LDA predicts that halite-type Al$_{0.75}$Sc$_{0.25}$N with gadolinium replacing 4.17% of the host cations (stress-free, one quasi-random Al34Sc12Gd2N48 cell) (remark: not checked against measurements) has a cell length a of 4.188 Å.
r2SCAN gives wurtzite-type GaN with lithium substituted on 4.17% and hafnium on 8.33% of the cation sites (stress-free, one quasi-random Ga42Hf4Li2N48 cell) (remark: not checked against measurements) a cell length a of 3.219 Å and a unit-cell dimension along the c axis of 5.207 Å.
r²SCAN+rVV10 predicts that vacancy-compensated Er-doped Pca2₁ HfO$_2$, Er on 12.5% of cation sites and vacancies on 3.12% of O sites (stress-free, one quasi-random Hf28Er4O62 cell) (remark: not checked against measurements) has a cell length a of 5.241 Å, a b-axis lattice constant of 5.053 Å and a unit-cell dimension along the c axis of 5.104 Å.
r2SCAN gives LuIr$_3$B$_2$ (space group #191) a cell length a of 5.415 Å and a length of lattice vector c of 3.111 Å.